Mg3Y2Si3N8 (Pm), neutral Mg vacancy (site 2 of 2), 32-atom cell
functional: LDA
total magnetic moment per cell: 2 μ_B
maximum spin magnetic moment on a single atom: 0.739 μ_B

trigonal Nb2SrBa3O9 (P-3m1), Cl substituting for O (6-fold site), substituted fraction x = 1/18
functional: HSE06
remark: doubtful
total magnetic moment per cell: 0.500 μ_B
maximum spin magnetic moment on a single atom: 0.213 μ_B